Computed values

1. polar orthorhombic (Pca21) HfO2 with Al on 3.12% of the cation sites, Gd on 3.12% of the cation sites and compensating vacancies on 1.56% of the O sites, stress-free, one quasi-random Hf30AlGdO63 cell, uniform polarization reversal with the polar and spacer layers swapping roles: LDA (remark: not checked against measurements) energy of the reversed state relative to the start, with the dopants left in place 22.5 meV per formula unit, spontaneous polarization (half the charge switched along c) 50.7 μC/cm²
2. TiCl₄/Ge(100)-(2×1) with OH and H on opposite ends of each dimer and every OH on the same side of the row, molecular adsorption, coverage 0.78 nm⁻²: RPA+rSE@PBEsol//r2SCAN+rVV10 (remark: not checked against measurements) adsorption energy (negative if bound) -1.43 eV
3. rearranged form of amorphous SiO2 with OH, after replacing 0.7 OH per nm² by F, reaction OH(surface) + HF(g) → F(surface) + H2O(g), 1.45 nm² cell: (RPA+rSE)@PBEsol//r2SCAN+rVV10 (remark: not checked against measurements; one patch of a glass that a learned potential made) mean reaction energy (from zero up to this coverage) -0.40 eV
4. amorphous SiOₓ with x = 1.5 (modelled as Si44O66), one H2O molecule: transition-state theory on rev-vdW-DF2 on r2SCAN+rVV10 geometries (remark: not checked against measurements; the glass is a bond-switching model; may hold only below about 10^2 Pa; uncertain by an order of magnitude or more; a real film may be far more permeable) log10 of the permeability in mol/(m s Pa) (dilute gas, 25 °C, median over 5 cells) -23.4
5. aqueous-phase [In(H₂O)₆]3+, S = 0 state in an octahedral environment: B3LYP-D4/C-PCM with no outer waters O-H bond length of the most positive H 0.974 Å, zero-point energy 389.9 kJ/mol, coordination number of In 6
6. otherwise H-covered Si(001)-2×1, band of the symmetric Ge-H stretch of GeH3 bonded to Ge (2 modes per cell) at the reacting site after the step Ge2H6(g) → GeH3* + GeH3* (at neighbouring atoms of two dimers in one row (bare Ge and bare Ge)), 2.4 nm² cell: PBEsol (remark: not checked against measurements; the product may have lower forms) infrared intensity (per cell, field normal to the surface) 50 km/mol
7. B at the Σ7 (321)[-111] symmetric tilt grain boundary in fcc Ir, substituting for Ir 0.6 Å from the boundary plane, one solute atom per 0.83 nm²: r²SCAN (remark: this method missed its lab check; the solute relaxes over 1 Å off that site) segregation energy from an interstitial site in bulk Ir (negative if bound) -0.41 eV
8. non-crystalline HfO₂ with 6.7 surface OH groups per square nanometer, reaction [I]* + HfCp(NMe2)3 → NMe2* + [I]Hf(C5H5)(NMe2)2 (HfCp(NMe2)3 = (cyclopentadienyl)tris(dimethylamido)hafnium) at a full inhibitor layer of iodoethane (bound by EtI → C2H5* + I*; 1.7 per nm²), less one molecule per cell,, slab cell with a surface area of 1.19 nm²: optB88-vdW//r2SCAN+rVV10 (remark: not checked against measurements; one patch of a glass that a learned potential made; other bonds change too) reaction energy (from the separated reactants to the separated products) -0.67 eV
9. gas-phase EI fragmentation pathway MoO₂Cl₂(AsH₃) + e⁻ → MoO₂Cl(AsH₃) + Cl⁺ + 2e⁻: PBE0-D3(BJ)//ωB97X-D3(BJ) (remark: not checked against measurements) thermochemical threshold energy at 0 K 16.35 eV
10. nickel disilicide, {100}-microfaceted close-packed step (A step) on the (111) surface, fluorite structure, unreconstructed, terraces terminated by a complete Si-Ni-Si trilayer, single-layer step, from vicinal (112) with terrace width 8.8 Å, third most stable edge termination in PBEsol at mid-range chemical potentials, lowest-coordinated atom 4-fold Ni, Si deficit of 1 per period relative to bulk plus terraces, for the 4-fold coordinated Ni atom (2.80 Å cutoff): PBEsol outward displacement from the bulk site (normal to the vicinal surface) -0.21 Å, mean change in its bond lengths from the bulk -5.3 %, centre of its occupied d states (relative to the Fermi level) -2.36 eV
11. HF₂⁻ attack on SiH(SiH₃)₂-H (a cluster representing silicon) with Si–H cleavage in water, 6 added explicit waters, c(etchant) = 1 mol/L, along the associative path: ωB97M-V/SMD//B3LYP-D4 (remark: this method missed its lab check; the change with temperature is unreliable) Gibbs energy barrier at 80 °C (largest rise from the reactants or any minimum reached first) 93.0 kJ/mol, log10 of the Eyring rate per bond in s⁻¹ (80 °C, 1 mol/L of etchant) -0.9
12. heavily beryllium-doped GaAs (F-43m, 1.4×10²¹ dopant atoms/cm³ on 6.25% of the gallium sites), periodic neutral impurities, r2SCAN lattice of the undoped host, spin-orbit coupling neglected: r²SCAN (remark: not checked against measurements) Fermi level below the valence band edge (undoped host with as many holes in rigid bands) 0.348 eV, density of states at the Fermi level (undoped host with as many holes in rigid bands) 6.4e+21 per eV per cm³
13. a single Cu adatom on W(211): RPBE (remark: the same calculation in r2SCAN+rVV10 missed its lab check on barriers) hopping diffusion barrier in the easiest direction 0.296 eV, hopping diffusion barrier in the second easiest direction 0.675 eV
14. monoclinic arsenic triselenide [P2₁/c, monoclinic], Zn in an interstitial position: DD-RSH-CAM distance from the Zn atom to its nearest neighbour, Se (charge +2) 2.60 Å, distance from the Zn atom to its nearest neighbour, As (charge 0) 2.48 Å
15. amorphous mixed oxide of indium, gallium and zinc in the atomic proportions 2:1:1, O atom (bonded to 2 In, 1 Ga and 1 Zn; 2.89 Å from the defect) at interstitial H (charge -1; as H on metal; nearest metals Ga at 1.8 Å, In at 2.0 Å, Zn at 2.5 Å, In at 3.1 Å and Ga at 3.2 Å): r²SCAN (remark: such values missed their lab check; a learned potential made the glass; usually not the lowest form at this charge) quadrupole coupling C_Q of ¹⁷O -2.94 MHz, field-gradient asymmetry η 0.31
16. gaseous SiF2(OiPr)⁺, singlet, cation of: difluoro(isopropoxo)silicon: ωB97X-D3(BJ) zero-point energy 2.891 eV
17. CHNH₂(ads) → NH₂(ads) + CH(ads) on δ-Ni₂Si(100) with Ni termination, axes b < a < c: r2SCAN+rVV10//rev-vdW-DF2 (remark: the same calculation in rev-vdW-DF2 missed its lab check) activation barrier from the adsorbed reactant 1.49 eV
18. clean AlAs(110), band of the bend of AsH bonded to three Al (the lower in wavenumber of 2 such; one mode per cell) at the reacting site after the step AsH2C(CH3)3(g) → AsHC(CH3)3* + H* (at two bonded surface atoms (bare Al and bare As)), A_cell = 1.4 nm²: r2SCAN+rVV10 (remark: the product may have lower forms) harmonic wavenumber 528 cm-1, harmonic wavenumber with D in place of H 376 cm-1
19. HfCo₃B₂ [P6/mmm, hexagonal], crystal structure from r2SCAN: r²SCAN (remark: the lattice has imaginary phonons at 295 K in one or more functionals) mean Fermi velocity 5.09 ×10⁵ m/s
20. gas-phase dissociative ionization e⁻ + SeCl(SMe) → SeCl + SMe⁺ + 2 e⁻: r2SCAN-D4//ωB97X-D3(BJ) (remark: not checked against measurements) thermochemical threshold energy at 0 K 11.53 eV
21. tungsten carbide [P-6m2, hexagonal], WC-type: r²SCAN lattice constant a 2.912 Å, lattice constant c 2.836 Å [observed: a = 2.916, c = 2.844 Å (hexagonal)]
22. neutral N atom interacting with a neutral Zr atom in vacuum, lowest state found, head-on (180° c.m. scattering), c.m. energies: scalar-relativistic Hartree-Fock (remark: not checked against measurements) distance of closest approach (at 1000 eV) 0.4164 Å, distance of closest approach (at 3000 eV) 0.2686 Å
23. H interstitial near the amorphous SiO₂/amorphous InGaZnO₄ interface, site in a-SiO₂ at 4.1 Å from interface no. 2, bound to 1 O in the +1 state and to 1 Si in the -1 state: r²SCAN (remark: one site in one model; not converged with the cell's size; the same calculation in HSE06 missed its lab check) effective correlation energy U (charge 0) -2.22 eV
24. gas-phase dissociative ionization e⁻ + Ti(SiMe3)Cl3 → TiCl3⁺ + SiMe3 + 2 e⁻: PBE0-D3(BJ)//ωB97X-D3(BJ) (remark: not checked against measurements) thermochemical threshold energy at 0 K 10.81 eV